DFT results

Q: What does rev-vdW-DF2//r2SCAN+rVV10 give for the reaction Ge2H5* → GeH2* + GeH3* (decomposition of an adsorbed fragment; the group's GeH3 moves to a surface Si atom that is bonded to its site, and its Ge atom bonds to a surface Si atom that is bonded to its site) at neighbouring atoms of two dimers in one row (Si-Ge2H5 and Si-H) on otherwise adsorbate-free Si(001)-(2×1) (2.36 nm² simulation cell) (remark: not checked against measurements; a state with two lone dangling bonds may have a lower, spin-polarized form; other bonds change too; the reference surface relaxed to a lower form)?
A: The reaction energy ΔE is 0.14 eV.